## Sc3Ni8Sn (space group Cm), neutral Sc-on-Ni antisite (site 2 of 4), 36-atom cell
r2SCAN+rVV10 results
DOS near E_F (about ±0.4 eV): 0.767 states/eV per atom

## Sr6S5Se (space group C2/m), Ba substituting for Sr (site 1 of 2), 1 in 24
SevenNet-l3i5 (machine-learned potential) results
substitutional energy: 0.23 eV